Calculated properties

Crystal & Space group & System & Theory & Result & measured \\
\hline
pyrite-type RuS2 & Pa-3 & - & GW (G₀W₀@PBE) & calculated smallest direct gap 0.751 eV & smallest direct gap = 1.85 eV \\
trigonal GaAl$_2$NP$_2$ & P3m1, trigonal & -0.75% (0001) biaxial strain & DFT-r2SCAN & energy relative to the unstrained cell 1.405 meV/atom; mean in-plane stress, positive in tension -1.728 GPa & - \\